[DFT (r2SCAN)] MoBa2O3F4 (space group #9): largest electro-optic tensor element rij = 22.9 pm/V, max. electro-optic FOM (n³r) = 149 pm/V, largest n³r divided by the dielectric constant along the field = 7.84 pm/V
[DFT (r2SCAN)] disilver sulfate (space group #121): largest electro-optic tensor element rij = 3.20 pm/V, max. electro-optic FOM (n³r) = 17.5 pm/V, largest n³r divided by the dielectric constant along the field = 1.01 pm/V
[DFT (r2SCAN)] BeZnS2 (space group #160): largest electro-optic tensor element rij = 1.08 pm/V, max. electro-optic FOM (n³r) = 13.0 pm/V, largest n³r divided by the dielectric constant along the field = 1.68 pm/V
[DFT (r2SCAN)] Y2Cu2O2TeSe (space group P4mm): largest electro-optic tensor element rij = 1.42 pm/V, max. electro-optic FOM (n³r) = 24.8 pm/V, largest n³r divided by the dielectric constant along the field = 1.64 pm/V